[r2SCAN] spinel MnTi₂O₄, (100) surface: surface energy σ = 1.21 J/m^2
[r2SCAN] rhombohedral Co1 Ga3 Ge1 Ni2 (space group R3̄m, rhombohedral), (0001) surface: surface energy σ = 0.70 J/m^2
[r2SCAN] cubic argentous oxide, (111) surface: surface energy σ = 0.53 J/m^2
[r2SCAN] monoclinic La1 O3 Si1 (space group P2₁/c, monoclinic), (010) surface: surface energy σ = 0.65 J/m^2
[r2SCAN] monoclinic Al5 Re3 Sm4 (space group P2₁/m, monoclinic), (111̄) surface: surface energy σ = 1.52 J/m^2
[r2SCAN+rVV10] Mg3ZnSb2N6 (space group P21), (010) surface (remark: may be polar): surface energy σ = 1.80 J/m^2
[r2SCAN] hexagonal As1 Ba1 Pd1 (space group P6₃/mmc, hexagonal), (101̄2) surface: surface energy σ = 0.69 J/m^2
[r2SCAN] monoclinic Al1 N3 Nd2 (space group C2/c, monoclinic), (010) surface: surface energy σ = 1.34 J/m^2
[r2SCAN] triclinic Bi8 O48 Rh1 Sc7 Sr16 (space group P1̄, triclinic), (100) surface (remark: may be polar): surface energy σ = 1.24 J/m^2
[r2SCAN+rVV10] trigonal Pb2 Se2 Sr1 Te1 (space group P3̄m1, trigonal), (011̄3) surface: surface energy σ = 0.45 J/m^2
[r2SCAN+rVV10] tetragonal Be5 Cd2 Te7 (space group I4̄m2, tetragonal), (001) surface: surface energy σ = 0.67 J/m^2
[r2SCAN+rVV10] orthorhombic Bi2 Cd1 Cs2 Zn1 (space group Ibam, orthorhombic), (101) surface: surface energy σ = 0.34 J/m^2
[PBEsol] CuAu-type NbIr, (112) surface: surface energy σ = 2.86 J/m^2
[r2SCAN] trigonal Bi2 Ir1 (space group P31m, trigonal), (0001) surface: surface energy σ = 0.17 J/m^2
[r2SCAN+rVV10] orthorhombic Be2 Se1 Te1 (space group Cmmm, orthorhombic), (221) surface: surface energy σ = 0.52 J/m^2
[r2SCAN] monoclinic La1 O6 Sr1 Ta1 Zn1 (space group P2₁, monoclinic), (100) surface: surface energy σ = 1.17 J/m^2
[r2SCAN+rVV10] monoclinic B4 Li1 N4 (space group C2/m, monoclinic), (001) surface: surface energy σ = 0.37 J/m^2
[r2SCAN+rVV10] hexagonal Cs1 Nb3 O6 (space group P6̄2m, hexagonal), (0001) surface (remark: may be polar): surface energy σ = 0.72 J/m^2
[r2SCAN] hexagonal Laves phase CeOs₂, (101̄0) surface: surface energy σ = 2.18 J/m^2
[r2SCAN] TaFeOsAl (space group F-43m), (110) surface, no spin: surface energy σ = 3.14 J/m^2
[r2SCAN+rVV10] tetragonal As32 Cd7 Mg8 Mo1 Sn16 (space group P4̄, tetragonal), (001) surface: surface energy σ = 0.81 J/m^2
[r2SCAN] Lu3Ag2Zn2 (space group I4/mmm), (001) surface: surface energy σ = 1.30 J/m^2
[r2SCAN+rVV10] tetragonal Co1 In3 (space group P4₂/mnm, tetragonal), (111) surface, spin-paired calculation: surface energy σ = 1.03 J/m^2
[r2SCAN] orthorhombic Au2 Cu6 Pt4 Y1 (space group Immm, orthorhombic), (110) surface: surface energy σ = 1.40 J/m^2